First-principles data

HSE06 gives interstitial F in zinc-blende GeSi in F-43m (ordered model, charge -1) a distance from F to each of its 4th through 6th closest Ge neighbors of 2.93 Å and a k$_{stretch}$(F–Ge) for the 4th–6th nearest Ge of 0.7 eV/Å².